Simulation summary

gaseous CdF2, name: cadmium difluoride by ωB97X-D3(BJ) => zero-point vibrational energy 0.090 eV
gaseous Y(MeCp)3, name: tris(methylcyclopentadienyl)yttrium by ωB97X-D3(BJ) => zero-point vibrational energy 9.182 eV
gaseous AlMe2(NEtMe), name: (ethylmethylamido)dimethylaluminium by ωB97X-D3(BJ) => zero-point vibrational energy 4.980 eV
gaseous Sn(SiH3)3, name: tris(silyl)tin by ωB97X-D3(BJ) => zero-point vibrational energy 2.037 eV
gaseous GeCpCl3⁻, doublet, anion of: trichloro(cyclopentadienyl)germane by ωB97X-D3(BJ) => zero-point vibrational energy 2.360 eV
gaseous PH(tBu)⁺, singlet, rearranged, cation of: (tert-butyl)hydridophosphorus by ωB97X-D3(BJ) => zero-point vibrational energy 3.530 eV
gaseous W(C6H6)(CO)3⁺, doublet, cation of: (benzene)tricarbonyltungsten by ωB97X-D3(BJ) => zero-point vibrational energy 3.503 eV
gaseous AlHF⁻, singlet, anion of: fluorohydridoaluminium by ωB97X-D3(BJ) => zero-point vibrational energy 0.166 eV
gaseous Mo(C4H6)(CO)2⁺, doublet, cation of: (butadiene)dicarbonylmolybdenum by ωB97X-D3(BJ) (remark: a ground state's spin is unsure) => zero-point vibrational energy 2.857 eV
gaseous H2O2⁻, doublet, rearranged, anion of: hydrogen peroxide by ωB97X-D3(BJ) => zero-point vibrational energy 0.576 eV
gaseous CuCp(C2H4)⁺, doublet, cation of: (cyclopentadienyl)(ethylene)copper by ωB97X-D3(BJ) => zero-point vibrational energy 3.696 eV
gaseous PH2(vinyl), name: vinylphosphine by ωB97X-D3(BJ) => zero-point vibrational energy 1.650 eV, ω_min (harmonic) 143 1/cm, highest ν_harm 3238 1/cm
gaseous SiMe2F(NHSiMe3)⁺, doublet, cation of: fluorodimethyl(trimethylsilylamino)silane by ωB97X-D3(BJ) => zero-point vibrational energy 5.570 eV
gaseous HfF2(OH)2⁻, doublet, anion of: difluorodihydroxohafnium by ωB97X-D3(BJ) (remark: the ion is at best metastable) => zero-point vibrational energy 0.778 eV, ω_min (harmonic) 79 1/cm, highest ν_harm 3921 1/cm
gaseous GaH2(NMe2)⁺, doublet, cation of: (dimethylamido)dihydridogallium by ωB97X-D3(BJ) => zero-point vibrational energy 2.576 eV
gaseous SiClBr3⁺, doublet, cation of: tribromochlorosilane by ωB97X-D3(BJ) => zero-point vibrational energy 0.158 eV, ω_min (harmonic) 82 1/cm, highest ν_harm 685 1/cm
gaseous PO(OH)2⁺, singlet, cation of: dihydroxooxophosphorus by ωB97X-D3(BJ) => zero-point vibrational energy 0.939 eV, ω_min (harmonic) 387 1/cm, highest ν_harm 3717 1/cm
gaseous TiCp(OH)2⁻, triplet, anion of: (cyclopentadienyl)dihydroxotitanium by ωB97X-D3(BJ) (remark: a ground state's spin is unsure) => zero-point vibrational energy 2.929 eV
gaseous Al(NEt2)3⁻, doublet, anion of: tris(diethylamido)aluminium by ωB97X-D3(BJ) (remark: the ion is at best metastable) => zero-point vibrational energy 11.326 eV
gaseous W(CO)3⁻, doublet, anion of: tricarbonyltungsten by ωB97X-D3(BJ) => zero-point vibrational energy 0.678 eV, ω_min (harmonic) 89 1/cm, highest ν_harm 2008 1/cm
gaseous BMe2(PH3)⁻, singlet, anion of: dimethyl(phosphine)boron by ωB97X-D3(BJ) => zero-point vibrational energy 2.741 eV
gaseous ZnMe(NHMe), name: methyl(methylamido)zinc by ωB97X-D3(BJ) => zero-point vibrational energy 2.423 eV
gaseous TaClBr3, name: tribromochlorotantalum by ωB97X-D3(BJ) => zero-point vibrational energy 0.101 eV, ω_min (harmonic) 46 1/cm, highest ν_harm 412 1/cm
gaseous ZrCp(NH2)⁺, doublet, cation of: amido(cyclopentadienyl)zirconium by ωB97X-D3(BJ) => zero-point vibrational energy 2.960 eV
gaseous RuCl2(NH2)⁺, triplet, cation of: amidodichlororuthenium by ωB97X-D3(BJ) => zero-point vibrational energy 0.799 eV, ω_min (harmonic) 61 1/cm, highest ν_harm 3580 1/cm
gaseous WBr2, name: tungsten dibromide by ωB97X-D3(BJ) => zero-point vibrational energy 0.036 eV
gaseous Sb(OH)3⁺, doublet, cation of: trihydroxoantimony by ωB97X-D3(BJ) => zero-point vibrational energy 1.068 eV, ω_min (harmonic) 147 1/cm, highest ν_harm 3795 1/cm
gaseous SiF(NMe2)2⁻, singlet, anion of: bis(dimethylamido)fluorosilicon by ωB97X-D3(BJ) => zero-point vibrational energy 4.524 eV
gaseous BMe(PH3)⁺, doublet, rearranged, cation of: methyl(phosphine)boron by ωB97X-D3(BJ) (remark: a structure keeps a stray imaginary mode) => zero-point vibrational energy 1.765 eV
gaseous SiMe2(OtBu), name: (tert-butoxo)dimethylsilicon by ωB97X-D3(BJ) => zero-point vibrational energy 5.470 eV
gaseous PH2(SMe)⁺, doublet, cation of: (methanethiolato)phosphine by ωB97X-D3(BJ) => zero-point vibrational energy 1.549 eV, ω_min (harmonic) 93 1/cm, highest ν_harm 3200 1/cm
gaseous GeI4⁻, doublet, anion of: germanium tetraiodide by ωB97X-D3(BJ) => zero-point vibrational energy 0.058 eV, ω_min (harmonic) 20 1/cm, highest ν_harm 224 1/cm